Formula	Space group	System	Functional	Remark	E_vac − EF [eV]	lab value
Au2SnBi	Pmmn	(100) surface, 11.0 Å film	DFT-HSE06	-	4.37	-
Cr₂AgS₄	#12	(001) facet, 5.3 Å film	DFT-HSE06	doubtful	5.42	-
Co₄PtNi₄	#139	(110) facet, 15.9 Å film	DFT-r2SCAN	-	4.65	-
UTcC₂	#62	(001) facet, 5.5 Å film	DFT-r2SCAN	-	4.81	-
Pd₂NiSn₄	#166	(101̄1) facet, 7.2 Å film	DFT-HSE06	-	4.34	-
BaPtNiAl₅	#44	(010) facet, 14.4 Å film	r²SCAN+rVV10	-	3.46	-
MgSc₂Ir	-	(110)-oriented slab, about 9 Å thick (on the ordered crystal's own axes), with Rh for the outermost Ir	DFT-PBEsol	-	3.63	-
Pd₇Cu₄In	#2	(001) facet, 13.2 Å film	DFT-r2SCAN	-	4.87	-
aluminum antimonide (AlSb)	#8	(010) facet, 6.4 Å film	DFT-PBEsol	-	4.05	AlSb (zincblende, F-43m): work function = 4.86 eV
In₂AsSb	#12	(100) facet, 13.5 Å film	HSEsol	-	4.17	-
BaCaCuO₃	#12	(100) facet, 18.6 Å film	r²SCAN+D3(BJ)-ATM	doubtful	1.85	-
Au₂ZnAl₂	#59	(100) facet, 10.7 Å film	SOGGA	-	4.61	-
FeRhSe2	P-4m2	sheet, 3 layers	rVV10	-	4.21	-
Ba₂Pt₂Al	#166	(112̄0) facet, 6.5 Å film	DFT-HSE06	-	2.27	-
Ir3Zn2Ga	Cmmm	(010) surface, 12.7 Å film	DFT (LDA)	-	5.23	-
NbRh₅In₄	#123	(101) facet, 11.9 Å film	vdW-DF3-opt2	-	4.27	-
Sr₃Al₂Ge₂	-	(010)-oriented slab, about 7 Å thick, with Sn for the outermost Al	SOGGA	-	3.29	-
V₂MoCr	#225	(110) facet, 12.6 Å film	MS0	-	4.68	-
Ir₂Co₅	#12	(001) facet, 16.8 Å film	DFT-r2SCAN	-	4.68	-
PdCuGa	#107	(100) facet, 7.7 Å film	WC	-	4.34	-
Ta8Nb3	C2/m	(001) surface, 10.9 Å film	DFT-PBEsol	-	3.84	-
Mg₂La₃Ag	#123	(101) facet, 11.0 Å film	DFT-PBEsol	-	2.88	-
PtSeTe	#11	(010) facet, 7.8 Å film	AM05	-	5.00	-
TiV₂WN₂	#44	(010) facet, 6.3 Å film	v2-sregTM	-	3.94	-
Ti3WAl2C2	P3m1	(11-20) surface, 7.5 Å film	DFT-r2SCAN	-	3.43	-
ZnAl	#123	(110) facet, 9.9 Å film	DFT-r2SCAN	-	4.52	-
HfTi₄N₅	#139	(110) facet, 8.6 Å film	DFT-PBEsol	-	2.65	-
ScTi3In3	P63/m	(0001) surface, 11.7 Å film	DFT-HSE06	-	4.05	-
BaCaFeN₂	#12	(010) facet, 4.9 Å film	PBEsol+SOC	not the ground state	2.45	-
Pr2BiO2	I4/mmm	(100) surface, 5.9 Å film	DFT-PBEsol	-	2.81	-
Au4Al	P213	(001) surface, 10.4 Å film	DFT-HSE06	-	4.84	-
Ti₃Ir₂Pt	#123	(110) facet, 8.1 Å film	DFT-PBEsol	-	4.39	-